Simulation summary

With r²SCAN, we obtain for Kᵢ⁰ in K₂IrBr₆ (Fm3̄m) (vs. pure elements, 36 atoms/cell) a formation energy of -3.06 eV. With PBEsol, we obtain for Va(Pt)⁰ in Ti₂Pt₃Pd₃ (P6₃/mmc) (vs. pure elements, 48 atoms/cell) a formation energy of 2.67 eV. With HSE06, we obtain for Ir(Y)⁰ in SrYIr₄ (F4̄3m) (vs. pure elements, 24 atoms/cell) (remark: doubtful: it includes the strain energy of another functional's geometry) a formation energy of 4.88 eV. With OFR2, we obtain for Nᵢ⁰ in Zr₄N₃ (I4/mmm) (N-rich limit, 35-atom supercell) (remark: doubtful: it includes the strain energy of another functional's geometry) a formation energy of -4.20 eV. With r²SCAN+rVV10, we obtain for Mg(Nb)⁰ (site 2 of 2) in MgZrNb₂O₈ (C2) (vs. pure elements, 24 atoms/cell) a formation energy of 8.33 eV. With optPBE-vdW, we obtain for Zn(Mn)⁰ in MnCoZn₂ (P4mm) (vs. pure elements, 32 atoms/cell) (remark: doubtful: it includes the strain energy of another functional's geometry) a formation energy of 0.33 eV. Calculations on Va(Mg)⁰ (4-fold site) in CaMg₂AsSb (P3m1) (vs. pure elements, 45 atoms/cell) with PET-MAD-S 1.6 (machine-learned potential) yield a formation energy of 2.54 eV. With r²SCAN, we obtain for Ca(Ir)⁰ in CaIrCoSi₂ (I4̄m2) (vs. pure elements, 25 atoms/cell) a formation energy of 4.98 eV. Calculations on Va(Sc)⁰ in Sc₆Sn₂O (Fm3̄m) (vs. pure elements, 36 atoms/cell) with LDA (remark: doubtful: it includes the strain energy of another functional's geometry) yield a formation energy of 1.33 eV. With PBEsol, we obtain for Va(Ca)⁰ (site 1 of 2) in Ca₂GeS₄ (P2₁) (vs. pure elements, 28 atoms/cell) a formation energy of 5.73 eV. Calculations on Oᵢ⁰ in rutile-type ZrO₂ (P4₂/mnm) (Zr-rich limit, 24-atom supercell) with PET-OMat-S (machine-learned potential) yield a formation energy of 6.44 eV. Calculations on a neutral Pt vacancy in Pt2NiGa (P4/mmm) (32-atom cell, from the pure elements) with r²SCAN+rVV10 yield a formation energy of 1.71 eV.